{"formula": "BaY3Pt4", "sg": "Pmmn", "xc": "DFT-PBEsol", "shear modulus [GPa]": 27, "Young's modulus [GPa]": 71}
{"formula": "ordered Rb₁.₅Na₀.₅Mg₃SnO₆", "sg": "C2/m, #12", "xc": "r2SCAN+rVV10", "formation energy [eV/atom]": -2.4}
{"formula": "Ir₄Cu₂Ga₉", "sg": "Cm, #8", "case": "no spin", "xc": "DFT-r2SCAN", "formation energy [eV/atom]": -0.4}
{"formula": "B₄As₃P", "sg": "Pmn2₁, #31", "xc": "r2SCAN+rVV10", "net magnetic moment [μB/atom]": 0.0}
{"formula": "CaZr2N3", "sg": "Immm", "xc": "r2SCAN+rVV10", "net magnetic moment [μB/atom]": 0.0}
{"formula": "SmPtAl", "sg": "Pnma, #62", "case": "hydrogen interstitial", "xc": "DFT-r2SCAN", "remark": "4f moments left out", "binding energy of one added H atom [eV]": 0.16, "volume that one added H atom takes up [Å³]": 3.2, "change of the cell's net moment with one H atom added [μB]": 0.00}
{"formula": "SiC", "sg": "Pbca", "xc": "DFT-r2SCAN", "bulk modulus [GPa]": 218, "experimental value": "SiC (β (cubic), F-43m): bulk modulus = 224 GPa"}
{"formula": "SrYMgTaO₆", "sg": "P2₁, #4", "xc": "DFT-r2SCAN", "remark": "with a line 87% as strong at 340 cm⁻¹", "strongest infrared line [cm⁻¹]": 280}
{"formula": "NiV3O6", "sg": "R3", "case": "(01-12) surface", "xc": "DFT-r2SCAN", "surface energy [J/m2]": 1.3}
{"formula": "Zr₃GeN", "sg": "Cmcm, #63", "xc": "DFT-r2SCAN", "elongation of the equilibrium shape": 1.18, "flatness of the equilibrium shape": 1.03, "share of the equilibrium shape on its main form of face [%]": 46, "mean surface energy of the equilibrium shape [J/m²]": 1.87, "formation energy of a 5 nm particle [eV per atom]": -1.047, "sphericity of the equilibrium shape": 0.92}
{"formula": "Ni₇Ge₃", "sg": "Cmmm, #65", "xc": "DFT-r2SCAN", "calculated band gap [eV]": 0.0}
{"formula": "ilmenite nickel titanate", "xc": "DFT-r2SCAN", "density [g/cm³]": 5.13, "energy above competing phases [meV/atom]": -7, "cohesive energy [eV/atom]": 6.05, "experimental value": "density = 5 g/cm³ (hexagonal, 298 K)"}